* hydroxylated α-Al2O3(0001), with 15.3 bridging OH per nm², band of the bend of OH bonded to two Al and Ru (mixed with the bend of OH bonded to two Al; the highest in wavenumber of 3 such; one mode per cell) at the reacting site after the step O-H* + Ru(EtCp)2 → O-Ru(EtCp)* + EtCpH, 1.4 nm² cell: r²SCAN+rVV10 (remark: not checked against measurements; the product may have lower forms) infrared intensity (per cell, field normal to the surface) 13 km/mol
* β-Si3N4(0001) with OH and NH coverages of 6.0 and 6.0 nm⁻², band of the umbrella of CH3 bonded to N (mixed with the antisymmetric deformation of CH3 bonded to N; 6 modes per cell) at the reacting site after the step O-H* + Hf(NMe2)4 → O-Hf(NMe2)3* + HNMe2, 1.5 nm² cell: r²SCAN+rVV10 (remark: not checked against measurements; the product may have lower forms) infrared intensity (per cell, field normal to the surface) 2.7 km/mol
* gas-phase ligand exchange Pt(CH3)2(cod) + SiH3N(CH3)2 → Pt(N(CH3)2)(CH3)(cod) + SiH3CH3, cod: 1,5-cyclooctadiene: PBE0-D3(BJ)//ωB97X-D3(BJ) (remark: not checked against measurements) reaction enthalpy at 298 K 44.7 kJ/mol
* gas-phase dissociative ionization e⁻ + MoO2H(iPr-amd) → MoO2(iPr-amd) + H⁺ + 2 e⁻, iPr-amd: N,N'-diisopropylacetamidinato: ωB97M-V//ωB97X-D3(BJ) (remark: not checked against measurements) thermochemical threshold energy at 0 K 15.83 eV
* an O vacancy near the interface of SiO2 on the polar faces of 4H-SiC, 2.6 Å into the amorphous SiO2 from interface 2, the C face, (000-1), of 4H-SiC against SiO2, total charge 0, reaction: Si-Si + H2O → Si-OH + H-Si: RPBE (remark: one path at one site in one model; the top is that of the reactants' approach, before the bond breaks; the bond breaks after this top; not checked against measurements) reverse barrier 2.48 eV
* thermal ALD of MoSi2 on Si-terminated tetragonal MoSi2(112) from Mo(N(CH3)2)4, then SiHCl3, then H2, doses: 10 Pa for 2 s then 100 Pa for 10 s then 100 Pa for 10 s, with 5 s purges: a mean-field microkinetic model on rev-vdW-DF2 (worse than guessing on published processes) (remark: this model missed its lab check; growth from the precursor alone may be false; the model has no sink for the precursor's carbon, so any that stays limits growth; unlimited, CVD-like growth from an endless supply of gas, off the film's composition, with solid Mo2C favoured) net Mo growth per cycle (400 °C) 11000 atoms/nm², net Si growth per cycle (400 °C) 1.3 atoms/nm²
* bare (10-10)-oriented GaN surface, ordered monolayer of the thiol C7H8S (R-SH → RS* + H*, R = benzyl, H* on a surface anion), 2.43 molecules per nm², 2 per cell: optB88-vdW on rev-vdW-DF2 geometries (remark: not checked against measurements) reaction energy per molecule (from the uncoated surface and the gas, negative if favourable) -3.36 eV
* alpha-quartz SiO2, complex formed by a germanium-for-silicon substitution and a carbon-for-silicon substitution, net spin 0 μB at charge 0 and 1 μB at charge -1: DFT-HSE06 (remark: one charge is never the lowest (negative U); such energies were too low in their lab check) vertical photoionization energy (electron release from charge -1) 3.72 eV, vertical emission energy if radiative (hole capture at charge -1) 4.11 eV
* Si(100)-(2×1) with two F atoms per dimer, one at each end, surface Si atom (bonded to F and 2 Si, and to F of the adsorbate; 1.5 Å below the adsorbate-free surface's top heavy atom) beside reacted NF3 (split into N (on Si) and 3 × F (on Si)), coverage 0.85 per nm²: r²SCAN+rVV10 (remark: other products may be lower) bond length Si-F 1.60 Å, bond length Si-Si 2.34 Å, bond length Si-F (to the adsorbate) 1.59 Å
* the reaction RuCl2(CO)3* → RuCl(CO)3* + Cl* on Ru(0001) precovered with 7.9 O per nm², 1.02 nm² cell: harmonic transition-state theory on rev-vdW-DF2 (remark: this method missed its lab check on clean surfaces' barriers; the barrier may be too high, as the path starts above the reactants' lowest state; may be too fast, as any rise to the separated fragments isn't counted) log10 of the forward rate constant in s⁻¹ (200 °C) 4.4, log10 of the forward rate constant in s⁻¹ (300 °C) 5.8, log10 of the forward rate constant in s⁻¹ (400 °C) 6.8, log10 of the reaction probability per collision from the gas (300 °C, if the layer doesn't block it) 0.0
* rocksalt MgO, rhodium-for-magnesium substitution, charge 0, spin 1/2, about D4h symmetry, nucleus: O with 5 Mg at 2.09 to 2.13 Å and 1 Rh at 2.12 Å, 2.12 Å from the atom with the most spin, mean of 4 alike: DFT-HSE06 principal ¹⁷O hyperfine value (smallest in size) -8.34 MHz, principal ¹⁷O hyperfine value (middle in size) -8.35 MHz, principal ¹⁷O hyperfine value (largest in size) -13.8 MHz, core-polarization part of the isotropic ¹⁷O hyperfine coupling 0.49 MHz
* otherwise clean Si(111)-2×2 with adatoms, reaction I* + H* → HI(g) (recombinative desorption) at an adatom and the nearest rest atom (Si-I and Ge-H), 1.54 nm² cell: r²SCAN+rVV10 (remark: not checked against measurements) reaction energy (to the separated products) 2.27 eV
* N on O's site near the interface of amorphous HfO2 on amorphous InGaZn4O7, 2.8 Å into the amorphous HfO2 from interface 2, at a site bonded to 3 Hf + 1 Zn: DFT-HSE06 (remark: one site in one model; a metastable level; includes a wider rearrangement of the stack; not converged with the cell's size; this method missed its lab check) transition level above valence band of amorphous InGaZn4O7 (+5/+4) 1.91 eV, transition level below conduction band of amorphous InGaZn4O7 (+5/+4) 0.56 eV, transition level above valence band of amorphous HfO2 (+5/+4) 1.85 eV, transition level below conduction band of amorphous HfO2 (+5/+4) 3.71 eV, transition level above valence band of amorphous InGaZn4O7 (+4/+3) 2.17 eV, transition level below conduction band of amorphous InGaZn4O7 (+4/+3) 0.31 eV
* amorphous InGaZnO_x (In/Ga/Zn molar ratio 1/4/1), Ga atom (with a share of the trapped electrons; neighbours O at 1.85, 1.87 and 1.92 Å; nearest metal In at 2.67 Å; 1.46 Å from the defect) at an O vacancy holding one H (charge -1; as H on metal; the missing O was bonded to 1 In, 1 Ga and 1 Zn; nearest metals Ga at 1.5 Å, In at 1.8 Å, Zn at 2.3 Å, In at 3.4 Å and Ga at 3.6 Å): HSE06 ΔSCF on r²SCAN geometries (remark: not checked against measurements; a learned potential made the glass; metals trap two of the electrons, and in HSE06 such forms are almost never as stable as charge +1; without the cell's charged background, about 0.2 eV higher per unit of positive charge) core-level Ga 2p binding-energy shift (relative to its element's mean in the defect-free film) -0.85 eV
* individual silver atom adsorbed on the (110) surface of molybdenum under an equibiaxial compressive strain of 3%: DFT-PBEsol (remark: not checked against measurements) hopping diffusion barrier in the easiest direction 0.179 eV
* cubic diamond (C), complex formed by an interstitial hydrogen atom and a substitutional magnesium atom, charge 0, Cs symmetry: DFT-r2SCAN (remark: may depend on the cell's size and k-points) bond length H-C (at the defect) 1.042 Å, bond length Mg-H (at the defect) 1.567 Å, net spin moment 1 μB